Simulation summary

We ran B2GP-PLYP-D3(BJ)//ωB97X-D3(BJ) on the reaction RuI(CO)(g) → Ru(CO)(g) + I(g) (remark: not checked against measurements; includes a large, rough spin-orbit shift; a ground state's spin is unsure) and found that its BDE at 0 K is 2.39 eV.
We ran CCSD(T)//ωB97X-D3(BJ) on the reaction SnHBr(g) → SnH(g) + Br(g) (remark: not checked against measurements) and found that its BDE at 0 K is 3.26 eV.
When the gas-phase dissociation InMe2(NEtMe) → InMe2 + NEtMe is calculated with ωB97M-V//ωB97X-D3(BJ) (remark: not checked against measurements), the BDE at 0 K is 2.66 eV.
When the reaction NbO(g) → Nb(g) + O(g) is calculated with PBE0-D3(BJ)//ωB97X-D3(BJ) (remark: not checked against measurements), the BDE at 0 K is 7.33 eV.
When the gas-phase dissociation HfMe2 → HfMe + CH3 is calculated with ωB97M-V//ωB97X-D3(BJ) (remark: not checked against measurements; the spin-orbit correction may lower a closed shell slightly too much), the BDE at 0 K is 3.03 eV.
When the gas-phase dissociation GeH2Ph → GeH2 + Ph is calculated with PBE0-D3(BJ)//ωB97X-D3(BJ) (remark: not checked against measurements), the BDE at 0 K is 2.70 eV.
When the gas-phase dissociation BMeBr → BBr + CH3 is calculated with r²SCAN-D4//ωB97X-D3(BJ) (remark: not checked against measurements), the BDE at 0 K is 3.05 eV.
We ran B2GP-PLYP-D3(BJ)//ωB97X-D3(BJ) on the gas-phase dissociation SbCl3(PH3) → SbCl3 + PH3 (remark: not checked against measurements) and found that its BDE at 0 K is 0.20 eV.
We ran PBE0-D3(BJ)//ωB97X-D3(BJ) on the gas-phase dissociation MoO2Cl(OiPr) → MoO2(OiPr) + Cl (remark: not checked against measurements) and found that its BDE at 0 K is 4.30 eV.
We ran PBE0-D3(BJ)//ωB97X-D3(BJ) on cleavage of the SiF3–OAc bond in gas-phase SiF3(OAc) (remark: not checked against measurements) and found that its BDE at 0 K is 5.07 eV.
We ran B2GP-PLYP-D3(BJ)//ωB97X-D3(BJ) on the gas-phase dissociation Hf(NMe2)3(OH) → Hf(NMe2)2(OH) + NMe2 (remark: not checked against measurements) and found that its BDE at 0 K is 4.17 eV.
When the gas-phase dissociation ZrCl3(NEt2) → ZrCl3 + NEt2 is calculated with B2GP-PLYP-D3(BJ)//ωB97X-D3(BJ) (remark: not checked against measurements), the BDE at 0 K is 4.05 eV.
We ran B2GP-PLYP-D3(BJ)//ωB97X-D3(BJ) on cleavage of the Mo(C4H6)(CO)3–CO bond in gas-phase Mo(C4H6)(CO)4 (ligand: butadiene) (remark: not checked against measurements) and found that its BDE at 0 K is 1.42 eV.
When cleavage of the Zr(NH2)–NH2 bond in gas-phase Zr(NH2)2 is calculated with r²SCAN-D4//ωB97X-D3(BJ) (remark: not checked against measurements; a ground state's spin is unsure), the BDE at 0 K is 4.27 eV.
We ran ωB97M-V//ωB97X-D3(BJ) on the gas-phase dissociation Ru(allyl)(CO)2 → Ru(CO)2 + allyl (remark: not checked against measurements) and found that its BDE at 0 K is 3.22 eV.
We ran ωB97M-V//ωB97X-D3(BJ) on the gas-phase dissociation CH2=C=O → CH2C + O (parent molecule: ketene) (remark: not checked against measurements) and found that its BDE at 0 K is 7.27 eV.